First-principles data

α-cristobalite SiO₂(101) surface with 4.9 single silanol groups per nm², C atom (in C6H19GaN3; bonded to 3 H and N; C-N 1.44 Å; one of 4 alike) of reacted Ga(NMe2)3 (turned into C6H19GaN3 (with H from the slab, on O)), at a coverage of 0.61/nm² by r²SCAN+rVV10 (remark: other products may be lower) -> shortest bond length C-H 1.09 Å, longest bond length C-H 1.10 Å, height above the adsorbate-free surface's top heavy atom 3.8 Å